DFT results

With r²SCAN on r²SCAN+rVV10 geometries, we obtain for (Mg_Zn, V_O) defect pair at the 180° domain wall parallel to (21-30) in hexagonal wurtzite ZnO (IDB*-type boundary kinked every 2½ cells, advancing by displacement of its kinks, defect in the 0 charge state occupying (0.333, 0.667, 0) and (-0.333, 0.333, 0) of the non-polar parent structure's cell, 89 Å² of wall per defect) (remark: not checked against measurements) an E_a for domain-wall motion past the defect (overall, easy direction) of 0.657 eV, an overall barrier to wall passage through the defect, higher-barrier direction of 0.657 eV and an energy barrier for moving the defect-free domain wall over the same wall area of 0.486 eV.
Calculations on Y substituting for Hf at the 180° domain wall on (010) in ferroelectric orthorhombic (Pca2_1) HfO2 (tetragonal pattern kept, polar layers in register, -2% biaxial strain transverse to the polar axis, charge -1, defect at (0, 0, 0) (non-polar parent cell), 1 defect per 52 Å² of wall, path with O staying inside its cation tetrahedron) with PBEsol on r²SCAN+rVV10 geometries (remark: not checked against measurements; uncorrected for its images' field, which can attract the wall) yield an E_a for domain-wall motion past the defect (overall, easy direction) of 0.422 eV and an overall barrier to wall passage through the defect, higher-barrier direction of 0.642 eV.